First-principles data

r2SCAN gives Li5CaYbBi3 (space group I4mm) a magnetic moment of 0.00 μB/atom.